DFT results

HSE06@PBE predicts that a 2D sheet of cadmium iodide (CdI₂) (two layers, turned 180°, I over a deeper I) has an ionization energy of 6.82 eV.